DFT results

1. InGaZnO$_4$ with an amorphous structure, In atom (neighbours O at 2.00, 2.11, 2.17, 2.24 and 2.25 Å; nearest metal Ga at 3.09 Å; 2.81 Å from the defect) at interstitial H (charge +1; as a hydroxyl; nearest metals Zn at 2.4 Å, Ga at 2.5 Å, In at 2.8 Å, In at 2.9 Å and Zn at 2.9 Å): LAK ΔSCF on r2SCAN geometries (remark: not checked against measurements; a learned potential made the glass; includes a lasting rearrangement of the glass; without the cell's charged background, about 0.2 eV higher per unit of positive charge) In 3d core-level shift (CLS) from the mean In binding energy in the pristine film 0.22 eV
2. Mo(HF)N bound to the (001) face of β-Mo$_2$N terminated by both molybdenum and nitrogen: rev-vdW-DF2 (remark: some starts fell apart, so it may be short-lived) minimum Mo(ads)-Mo(surf) bond distance 2.44 Å, shortest N–Mo bond length between adsorbate and surface 2.07 Å, d_Mo–F of the adsorbed species 2.25 Å, d_F–H of the adsorbed species 1.03 Å, d_Mo–N of the adsorbed species 1.83 Å
3. Mo(110) (clean surface), C atom (bonded to H and 2 C, and to Mo of the surface; C-C 1.43 to 1.45 Å, C-surface Mo 2.58 Å) of intact adsorbed aniline, adsorbate coverage of 0.89 per nm²: RPBE ΔSCF on r2SCAN+rVV10 geometries (remark: its lab check passed, but had no case like this) C 1s binding energy (referenced to the Fermi level, calibrated to one measured line) 284.61 eV
4. an extra Cu atom in densified amorphous SiO2, charge -1, Fermi level at mid-gap, mean over cells' lowest sites: DD-PBE0 on r2SCAN geometries (remark: not checked against measurements; the glass is a bond-switching model) insertion energy relative to an isolated Cu atom 1.59 eV